Formula; Space group; Theory; Result
Hf2VPtN; P4/mmm; r2SCAN; "nearest neighbours (V–N) 1.97 Å; nearest neighbours (Hf–N) 2.20 Å; nearest neighbours (Hf–Pt) 2.95 Å"
CaVO3 (calcium vanadium oxide); C2/c, monoclinic; r2SCAN+U; "nearest neighbours (V–O) 1.85 Å; nearest neighbours (Ca–O) 2.38 Å"
K2AcPu3O12 (potassium actinium plutonium oxide); R-3m, rhombohedral; r2SCAN; "nearest neighbours (Pu–O) 1.83 Å; nearest neighbours (K–O) 2.68 Å; nearest neighbours (Ac–O) 2.74 Å"
Zr2TiNiPd3As4; Pm, monoclinic; r2SCAN; "nearest neighbours (Ni–As) 2.40 Å; nearest neighbours (Pd–As) 2.47 Å; nearest neighbours (Ti–As) 2.54 Å; nearest neighbours (Zr–As) 2.73 Å"
RbAcTa2O7 (rubidium actinium tantalum oxide); P4/mmm, tetragonal; r2SCAN; "nearest neighbours (Ta–O) 1.78 Å; nearest neighbours (Ac–O) 2.75 Å; nearest neighbours (Rb–O) 3.15 Å"
KMnPO4·H2O; Pmn21; r2SCAN+U; "nearest neighbours (H–O) 0.98 Å; nearest neighbours (P–O) 1.52 Å; nearest neighbours (Mn–O) 2.10 Å; nearest neighbours (K–O) 2.67 Å"
FeNi12Zn3 intermetallic; P4/mmm, tetragonal; r2SCAN; "nearest neighbours (Fe–Ni) 2.47 Å; nearest neighbours (Ni–Ni) 2.47 Å; nearest neighbours (Ni–Zn) 2.49 Å"
Cu; Fm-3m, cubic; r2SCAN; nearest neighbours (Cu–Cu) 2.53 Å
Sr2Sn2N (strontium tin nitride); P21/m, monoclinic; r2SCAN+rVV10; "nearest neighbours (Sn–N) 2.10 Å; nearest neighbours (Sr–N) 2.45 Å; nearest neighbours (Sn–Sn) 2.80 Å"
Li6CuB4O10; P1, triclinic; r2SCAN; "nearest neighbours (B–O) 1.34 Å; nearest neighbours (Li–O) 1.85 Å; nearest neighbours (Cu–O) 1.89 Å"
CaNi2O4; I41/amd; r2SCAN+U; "nearest neighbours (Ni–O) 1.90 Å; nearest neighbours (Ca–O) 2.17 Å"
Zr4CoAl intermetallic; I422, tetragonal; r2SCAN; "nearest neighbours (Co–Al) 2.64 Å; nearest neighbours (Zr–Co) 2.84 Å"